{"formula": "Ba3CoRu2O9", "sg": "No. 63", "xc": "r2SCAN+U", "gap slope with pressure [meV/GPa]": -17.1, "calculated gap slope with log volume [eV]": 2.03, "calculated least direct gap slope with log volume [eV]": 1.94, "log moment slope with log volume": 0.23, "hydrostatic bulk modulus [GPa]": 119}
{"formula": "C34H20F4O2", "sg": "No. 2", "xc": "r2SCAN+rVV10", "gap slope with pressure [meV/GPa]": -70.8, "calculated gap slope with log volume [eV]": 0.90, "calculated least direct gap slope with log volume [eV]": 0.96, "hydrostatic bulk modulus [GPa]": 12.7}